DFT results

Within DFT-PBEsol, LuAlO3 (R3c) is found to have a computed direct gap E_g,dir of 5.280 eV.
Ba3MgSn4O12 (Pmm2) was studied in HSE06@PBE, where its computed bandgap energy equals 2.70 eV.
Within DFT (LDA), In4BSb5 (Cm) is found to have a volume of 30.2 Å³/atom.
Within DFT-PBE, LiMnO2 (P-1) (-1.5% biaxial strain in the (001) plane) is found to have a longest center-to-vertex distance in the Li coordination polyhedron of 2.292 angstrom and a strain perpendicular to the (001) plane of 0.672 %.
Pb2MgIrO6 (Fm-3m) was studied in DFT (LDA), where its computed bandgap energy equals 0.00 eV.
Ba2TiRuO6 (C2/m) (on the lattice of Ba2PbRuO6) was studied in DFT-PBE, where its D(E) averaged from about 0.2 eV below to about 0.2 eV above E_F equals 0.273 states/eV per atom, its spin polarization near the Fermi level equals -51.03 % and its maximum site-projected spin moment equals 1.357 μB.
In5P3As2 (Cm) was studied in GFN1-xTB (tight binding), where its volume equals 27.1 Å³/atom.
Within DFT-PBE, WTaCAl (R3m) is found to have a volume of 14.2 Å³/atom.
WMoS2Se2 (P3m1) (+2% biaxial strain in the (0001) plane, other dimensions held) was studied in PET-OMat-S+D3(BJ) (machine-learned potential), where its energy difference ΔE with respect to the unstrained lattice equals 11.37 meV/atom and its average in-plane stress (σ_xx + σ_yy)/2 (tensile > 0) equals 4.728 GPa.
A free-standing 2D crystal of TiSnTaSe6 was studied in DFT-PBEsol (remark: doubtful), where its WF equals 5.39 eV.
In experiments on unstrained BN (hexagonal, P63/mmc), the band gap is 6.4 eV (approximate). Within GW (G0W0 from PBE), w-BN (P63mc) (+2.4% biaxial strain in the (0001) plane, other dimensions held) is found to have a computed bandgap energy of 6.90 eV.
CuGaSSe (P3m1) (-1% (11-20) biaxial strain) was studied in PET-OMat-S (machine-learned potential), where its energy difference ΔE with respect to the unstrained lattice equals 1.153 meV/atom and its average in-plane stress (σ_xx + σ_yy)/2 (tensile > 0) equals -0.837 GPa.
Within PET-OMAD-S (machine-learned potential), Ba2InTaO6 (P4/mmm) is found to have a G_VRH of 82.36 GPa, a VRH Young's modulus of 207.7 GPa, an elastic stiffness coefficient c11 of 298.7 GPa, an elastic stiffness coefficient c12 of 90.50 GPa, an elastic stiffness coefficient c13 of 78.96 GPa and an elastic stiffness coefficient c33 of 223.6 GPa.
Li2AgBi (Fm-3m) was studied in DFT-PBEsol, where its D(E) averaged from about 0.2 eV below to about 0.2 eV above E_F equals 0.316 states/eV per atom and its mean magnitude of the group velocity on the Fermi surface equals 7.313 10⁵ m/s.
Within DFT (r2SCAN), ScVSn2 (Pmn2_1) (ISPIN = 1) (remark: doubtful: it includes the strain energy of another functional's geometry) is found to have a relative energy vs. FM start of 372.4 meV per V atom.
Ga4Se3Te3 (C2) was studied in DFT-PBEsol, where its volume equals 27.7 Å³/atom.